When Na2PbGeCl6 (R3, no. 146) is calculated with r²SCAN+rVV10, the calculated min. direct gap (incl. SOC) is 3.04 eV.

We ran DFT-r2SCAN on BaSrPuO6 (P312, no. 149) and found that its calculated min. direct gap (incl. SOC) is 0.39 eV.